{"formula": "ordered AgIn0.5Ga0.5O2", "sg": "P2/m", "xc": "HSE", "theoretical direct band gap [eV]": 1.78}
{"formula": "KOCN", "sg": "Ima2", "xc": "PBE0", "magnetization M [μB/atom]": 0.00}